Q: What does rev-vdW-DF2 give for H transfer from adsorbed CH$_{3}$CH$_{2}$OH to adsorbed acac, giving Hacac* + CH$_{3}$CH$_{2}$O*, on Co(0001) (Hacac: acetylacetone (enol), acac: acetylacetonate)?
A: The O–H distance in the transition state, breaking bond is 1.16 angstrom, the O–H distance in the transition state, forming bond is 1.26 angstrom, the ν$_{imag}$ of the transition state (magnitude, slab frozen) is 387 cm^-1, the q$_{ads}$(TS), net Bader charge is -1.25 e and the zero-point energy correction to the forward activation energy is -0.12 eV.

Task: estimate the r²SCAN+rVV10 result for the reaction HexSH → C6H13S* + H* (by S-H scission; HexSH = hexanethiol) on clean (0001) surface of ruthenium (1.01 nm² cell) (remark: not checked against measurements).
Answer: reaction energy with the products still adsorbed, referenced to the separated reactants -3.78 eV

Task: estimate the optB88-vdW on rev-vdW-DF2 geometries result for an ordered monolayer of the carboxylic acid C11H5F17O2 (R-COOH → RCOO* + ½ H2, R = 1H,1H,2H,2H-perfluorodecyl) on pristine (100) face of TiN (3.74 molecules per nm², 2 per cell) (remark: not checked against measurements; noisy by about 0.05 eV).
Answer: Φ$_{bare}$ 3.20 eV

Task: estimate the transition-state theory on rev-vdW-DF2//r²SCAN+rVV10 result for MoO2Cl2 adsorbed on a full inhibitor layer of butylphosphonic acid (bound by BuPO3H2 + OH* → PC4H10O3* + H2O; 3.3 per nm²), less one molecule per cell, on amorphous HfO2 with 6.7 OH per nm² (1.19 nm² cell, gas at 10 Pa) (remark: not checked against measurements; one patch of a glass that a learned potential made; with estimated vibrations).
Answer: log10 θ$_{eq}$ of the intact molecule at 400 °C, neglecting reactions -8.3

Task: estimate the RPBE//rev-vdW-DF2 result for the dissociation of Ta(NH)I* into TaNI* and H* on N-terminated ε-TaN(10-11).
Answer: activation barrier relative to the adsorbed reactant 0.99 eV

Task: estimate the ωB97M-V/SMD//B3LYP-D4 with no outer waters result for the aqueous half-reaction [MoOF3(HF)(H2O)] + H⁺ + e⁻ ⇌ [MoF4(H2O)2] (remark: this method missed its lab check; the method's mean absolute error on like measurements is 0.49 V; a structure keeps a stray imaginary mode).
Answer: standard reduction potential on the SHE scale 0.38 V

Q: What does ωB97X-D3(BJ) give for the transition state of the gas-phase ligand exchange Ni(CH2CHCH2)Cp + AlH3 → NiH(CH2CHCH2) + AlH2Cp (singlet path, step 1 of 2)?
A: The nickel–carbon distance for the bond that the reaction cleaves is 2.14 angstrom, the Mayer bond order (MBO) of the Ni–C bond cleaved during the reaction is 1.48, the aluminum–hydrogen distance for the bond that the reaction cleaves is 1.60 angstrom, the Mayer bond order (MBO) of the Al–H bond cleaved during the reaction is 0.77, the Ni-H bond distance (bond that forms during the reaction) is 2.13 angstrom and the Mayer bond order (MBO) of the Ni–H bond created during the reaction is 0.17.

Task: estimate the r²SCAN result for an O atom (bonded to 1 In, 1 Ga and 2 Zn; 3.91 Å from the defect) at an O vacancy (charge +2; the missing O was bonded to 3 Ga and 1 Zn; nearest metals Ga at 2.1 Å, Zn at 2.3 Å, Ga at 2.4 Å, Ga at 2.4 Å and Ga at 3.1 Å) in a-InGaZnO$_{4}$ at a low density of 5.53 g/cm³ (remark: not checked against measurements; a learned potential made the glass; without the cell's charged background, about 0.2 eV higher per unit of positive charge; with the core hole its sign may differ).
Answer: O 1s binding energy shift without final-state effects, relative to the O average in the defect-free film 0.59 eV and initial-state contribution to the O 1s binding energy shift, referenced to the same atom with no defect present 0.51 eV

Q: What does r²SCAN with spin–orbit coupling + Boltzmann transport with a constant relaxation time give for AgZr$_{2}$ in I4/mmm (r2SCAN structure) (remark: the same calculation in r2SCAN missed its lab check on Hall coefficients for a constant mean free path; the mean Hall coefficient's sign depends on the scattering that is assumed)?
A: The initial slope dρ_H/dB of the ordinary Hall resistivity for B ∥ a at 295 K (negative if electron-like) is 5.06 ×10⁻¹⁰ m³/C, the ordinary Hall resistivity per unit field ρ$_{H}$/B at 295 K for weak B along c (negative for electron-like conduction) is 1.16 ×10⁻¹⁰ m³/C and the directional mean of the ordinary Hall coefficient for ω$_{cτ}$ ≪ 1 at 295 K (R$_{H}$ < 0 for electrons) is 3.76 ×10⁻¹⁰ m³/C.

Q: What does transition-state theory on rev-vdW-DF2//r²SCAN+rVV10 give for the reaction [C5H7O2]* + Mo(cht)(CO)3 → [C5H7O2]Mo(cht)(CO)2* + CO (Mo(cht)(CO)3 = tricarbonyl(cycloheptatriene)molybdenum) at a full inhibitor layer of acetylacetone (enol) (bound by Hacac + NH2* → C5H7O2* + NH3; 3.4 per nm²) on amorphous Si$_{3}$N$_{4}$, surface groups: 4.3 NH$_{2}$/nm² + 4.3 NH/nm² (1.16 nm² cell, gas at 10 Pa) (remark: not checked against measurements; an unconfirmed saddle; its edge-sharing tetrahedra may be unusually reactive; one patch of a glass that a learned potential made; the slab has a lower form; with estimated vibrations)?
A: The common logarithm of the net per-site reaction rate in s⁻¹ at 150 °C, competition from other reactions ignored is -10.9, the common logarithm of the net per-site reaction rate in s⁻¹ at 250 °C, competition from other reactions ignored is -9.0 and the common logarithm of the net per-site reaction rate in s⁻¹ at 350 °C, competition from other reactions ignored is -7.7.

Q: What does optB88-vdW//r²SCAN+rVV10 give for tetrakis(dimethylamido)hafnium adsorbed on a full inhibitor layer of pyrrole (bound by pyrrole → C4H4N* + ½ H2; 4.0 per nm²) on clean (111) surface of copper (1.48 nm² cell) (remark: not checked against measurements)?
A: The non-dissociative adsorption energy (negative if bound) is -1.06 eV.

Task: estimate the ωB97X-D3(BJ) result for gaseous styrene⁺ (doublet, cation of: styrene).
Answer: maximum Hirshfeld α − β electron population of any one CH group 0.24 and Hirshfeld spin on the C not bound to H 0.15

Task: estimate the HSE06 on r²SCAN geometries result for an O atom (bonded to 3 In; 3.71 Å from the defect) at an O vacancy (charge 0; the missing O was bonded to 3 In; nearest metals In at 1.8 Å, In at 1.8 Å, In at 3.0 Å, In at 3.2 Å and In at 3.5 Å) in amorphous indium gallium zinc oxide with an atomic ratio of In:Ga:Zn = 10:1:1 (remark: such values missed their lab check; a learned potential made the glass).
Answer: ¹⁷O quadrupole coupling constant (C_Q) 4.50 MHz

Q: What does optB88-vdW//rev-vdW-DF2 give for CH$_{3}$C(C)O* + O* -> CH$_{2}$C(C)O* + OH* on Mo (321) (remark: the same calculation in rev-vdW-DF2 missed its lab check)?
A: The transition-state energy relative to the separately adsorbed reactants is 1.31 eV.

Q: What does PBE0-D3(BJ)//ωB97X-D3(BJ) give for the gas-phase dissociation Mo(NtBu)2(OH)2 → Mo(NtBu)(OH)2 + NtBu (remark: not checked against measurements; a ground state's spin is unsure)?
A: The bond cleavage energy at 0 K is 4.62 eV.

Q: What does GGA-PBEsol give for a cluster of 3 Ir atoms on the bare (0001) surface of α-Al$_{2}$O$_{3}$ (lowest form found, unreacted with the surface) (remark: the same calculation in r2SCAN+rVV10 missed its lab check; the flat form isn't level)?
A: The per-atom dissociation energy of the supported cluster into isolated adatoms is 2.32 eV, the adatom detachment energy (one atom, final state an isolated adatom) is 3.44 eV, the energy per atom above the bulk-metal reference is 3.53 eV and the cohesive energy per atom of the adsorbed cluster, including its bonding to the surface, vs. free atoms (positive = bound) is 4.84 eV.